Simulation summary

Q: What does r2SCAN meta-GGA give for interstitial F in SrGe4O9 (space group P321)?
A: The excess volume of the cell with one added F atom over the pristine cell is 3.7 Å^3 and the Δμ_tot of the cell upon incorporation of a single F atom is 1 μB.

Q: What does r2SCAN meta-GGA give for the fluorine interstitial in V2SiO7 (space group Pa-3)?
A: The excess volume of the cell with one added F atom over the pristine cell is -5.6 Å^3 and the Δμ_tot of the cell upon incorporation of a single F atom is 1 μB.

Task: estimate the r2SCAN meta-GGA result for interstitial F in Sr2CuAl7 (space group P-4m2).
Answer: excess volume of the cell with one added F atom over the pristine cell 14.7 Å^3 and Δμ_tot of the cell upon incorporation of a single F atom 0.00 μB

Q: What does r2SCAN meta-GGA give for interstitial F in rutile SnO2 (space group P42/mnm)?
A: The excess volume of the cell with one added F atom over the pristine cell is 4.6 Å^3 and the Δμ_tot of the cell upon incorporation of a single F atom is 1 μB.

Task: estimate the r2SCAN meta-GGA result for the fluorine interstitial in Sn2GeSi (space group I-42d).
Answer: excess volume of the cell with one added F atom over the pristine cell 3.6 Å^3 and Δμ_tot of the cell upon incorporation of a single F atom 0.00 μB

Q: What does r2SCAN meta-GGA give for interstitial F in VS (space group P63/mmc)?
A: The excess volume of the cell with one added F atom over the pristine cell is 15.8 Å^3 and the Δμ_tot of the cell upon incorporation of a single F atom is 1 μB.

Q: What does r2SCAN meta-GGA give for the fluorine interstitial in Fe15Ir (space group Pm-3m)?
A: The excess volume of the cell with one added F atom over the pristine cell is 16.7 Å^3 and the Δμ_tot of the cell upon incorporation of a single F atom is 1.9 μB.

Task: estimate the r2SCAN+rVV10 result for the fluorine interstitial in Ge2AsTe6 (space group C2/c).
Answer: excess volume of the cell with one added F atom over the pristine cell 52.7 Å^3 and Δμ_tot of the cell upon incorporation of a single F atom 0.00 μB

Task: estimate the r2SCAN meta-GGA result for the fluorine interstitial in Sr4Bi6O19 (space group I23).
Answer: excess volume of the cell with one added F atom over the pristine cell 11.0 Å^3 and Δμ_tot of the cell upon incorporation of a single F atom 1 μB

Task: estimate the r2SCAN+rVV10 result for the fluorine interstitial in Mg2TeSe (space group R3m).
Answer: excess volume of the cell with one added F atom over the pristine cell -4.4 Å^3 and Δμ_tot of the cell upon incorporation of a single F atom 0.00 μB

Task: estimate the r2SCAN+rVV10 result for interstitial F in Ba2Zn2P3 (space group C2/m).
Answer: excess volume of the cell with one added F atom over the pristine cell 30.3 Å^3 and Δμ_tot of the cell upon incorporation of a single F atom 0.00 μB

Q: What does r2SCAN meta-GGA give for the fluorine interstitial in HfTi2C3 (space group Immm) (remark: with one C atom pushed out of its site)?
A: The excess volume of the cell with one added F atom over the pristine cell is 10.1 Å^3.

Q: What does r2SCAN meta-GGA give for the fluorine interstitial in Mo4N3 (space group Imm2) (remark: with one N atom pushed out of its site)?
A: The excess volume of the cell with one added F atom over the pristine cell is 10.0 Å^3.

Q: What does r2SCAN meta-GGA give for the fluorine interstitial in Cu7Si (space group Fm-3m)?
A: The excess volume of the cell with one added F atom over the pristine cell is 16.0 Å^3 and the Δμ_tot of the cell upon incorporation of a single F atom is 0.00 μB.

Q: What does r2SCAN meta-GGA give for the fluorine interstitial in scheelite-type YVO4?
A: The excess volume of the cell with one added F atom over the pristine cell is 4.2 Å^3 and the Δμ_tot of the cell upon incorporation of a single F atom is 1 μB.

Q: What does r2SCAN meta-GGA give for the fluorine interstitial in MnCuAs (space group Pnma)?
A: The excess volume of the cell with one added F atom over the pristine cell is 18.4 Å^3 and the Δμ_tot of the cell upon incorporation of a single F atom is 0.00 μB.

Q: What does r2SCAN meta-GGA give for the fluorine interstitial in In4As3P (space group Pmm2)?
A: The excess volume of the cell with one added F atom over the pristine cell is 2.5 Å^3 and the Δμ_tot of the cell upon incorporation of a single F atom is 0.00 μB.

Q: What does r2SCAN meta-GGA give for the fluorine interstitial in Gd3Ga5O12 garnet?
A: The excess volume of the cell with one added F atom over the pristine cell is 9.0 Å^3 and the Δμ_tot of the cell upon incorporation of a single F atom is 1 μB.

Task: estimate the r2SCAN+rVV10 result for the fluorine interstitial in Na2CdGe2Se6 (space group Cc).
Answer: excess volume of the cell with one added F atom over the pristine cell 17.5 Å^3 and Δμ_tot of the cell upon incorporation of a single F atom 1 μB

Task: estimate the r2SCAN+rVV10 result for the fluorine interstitial in HgBiAs (space group P3m1).
Answer: excess volume of the cell with one added F atom over the pristine cell 39.7 Å^3 and Δμ_tot of the cell upon incorporation of a single F atom 0.00 μB

Q: What does r2SCAN meta-GGA give for the fluorine interstitial in gamma-Ni31Si12?
A: The excess volume of the cell with one added F atom over the pristine cell is 15.3 Å^3 and the Δμ_tot of the cell upon incorporation of a single F atom is 0.00 μB.

Q: What does r2SCAN meta-GGA give for interstitial F in Bi2Mg4O9 (space group P-3c1) (remark: with one O atom pushed out of its site)?
A: The excess volume of the cell with one added F atom over the pristine cell is 10.4 Å^3.

Task: estimate the r2SCAN meta-GGA result for interstitial F in Co14Ni (space group P42/mnm).
Answer: excess volume of the cell with one added F atom over the pristine cell 13.5 Å^3 and Δμ_tot of the cell upon incorporation of a single F atom 0.78 μB

Q: What does r2SCAN+rVV10 give for the fluorine interstitial in CdZn3Te4 (space group P-43m)?
A: The excess volume of the cell with one added F atom over the pristine cell is 1.8 Å^3 and the Δμ_tot of the cell upon incorporation of a single F atom is 0.00 μB.